## C8H10O5 [P21]
r²SCAN+rVV10 results
elastic modulus c11: 34.9 GPa
elastic modulus c12: 10.1 GPa
elastic modulus c13: 9.3 GPa
elastic modulus c22: 25.0 GPa
elastic modulus c23: 11.9 GPa
elastic modulus c33: 26.4 GPa

## MgTi4S8 [R-3m]
DFT (r2SCAN) results
average Mg Bader charge: 1.71 e
average Ti Bader charge: 1.81 e
average S Bader charge: -1.12 e

## InMnRbCl4 [P21/m]
r²SCAN+U+rVV10 results
average Rb Bader charge: 0.88 e
average Mn Bader charge: 1.39 e
average In Bader charge: 0.77 e
average Cl Bader charge: -0.76 e

## Rb4Mo5O15(SeO3)2·2H2O [C2]
DFT (r2SCAN) results
E_form: -1.82 eV/atom

## ScAgSeS [Cm]
r²SCAN+SOC results
magnitude of the valence-band spin splitting: 0.00 meV
linear-in-k valence-band spin-splitting parameter: 0.13 eV Å
CB spin splitting: 0.00 meV

## lead manganite [P2/c]
r²SCAN+U+rVV10 results
V/N: 14.1 A^3/atom

## Cs3Ag2NpBr9 [P-3m1]
hybrid DFT (HSE06) results
calculated band gap Eg: 1.25 eV

## C10H10V [P21/c]
r²SCAN+rVV10 shifted to the HSE06 gap results
refractive index at 589 nm in a direction 4° from the a axis: 1.80
RI at 589 nm (along b): 1.81
refractive index at 589 nm nearly normal to the ab plane: 1.81

## GaAg2Mg8 [Immm]
DFT (r2SCAN) results
real part of the dielectric function at 633 nm: -22
imaginary dielectric function ε2(633 nm): 32

## Pd2PuGeSi [I4mm]
DFT (r2SCAN) results
plasma energy: 3.03 eV
root-mean-square Fermi velocity: 2.76 ×10⁵ m/s
ρλ: 16.3 ×10⁻¹⁶ Ω m²
lowest plasma frequency ωp: 2.85 eV
ωp,max: 3.12 eV
ρ × λ (best axis): 16.2 ×10⁻¹⁶ Ω m²

## In5Ag [Cmmm]
DFT (r2SCAN) results
V/N: 24.2 A^3/atom

## IrCo2Hf5 [I4/mcm]
DFT (r2SCAN) results
E_form: -0.42 eV/atom